Calculated properties

| Formula | Case | Theory | Remark | Peak interlayer shear stress (out of AbbA BaaB stacking) [MPa] |
|---|---|---|---|---|
| antiparallel bilayer of GaSe-type AlS on GaS sliding from AbbA BaaB to AbbA CbbC stacking | stacking notation starts at the bottom, capitals mark anions, common in-plane lattice imposed on the layers | LDA | not checked against measurements | 289 |